Q: What does PBE0-D3(BJ)/SMD//B3LYP-D4 give for Si–C bond breaking by F⁻ in aqueous solution for Si(OH)3–CF3, a cluster model of an unexposed or plasma-treated low-k dielectric film (with 3 extra explicit water molecules and 1 M etchant, via an associative route) (remark: this method missed its lab check)?
A: The ΔG of the reactant complex vs. separated reactants (25 °C) is -1.5 kJ/mol, the first transition-state free energy referenced to the reactants at infinite separation (silicon–fluorine bond formation, 25 °C) is 19.8 kJ/mol, the relative Gibbs energy of the intermediate adduct (25 °C, separated reactants taken as zero) is -13.8 kJ/mol, the G_rel(TS2) at 25 °C (Si–C bond rupture and H transfer, separated reactants = 0) is 56.3 kJ/mol and the ΔG of the product complex vs. separated reactants (25 °C) is -86.2 kJ/mol.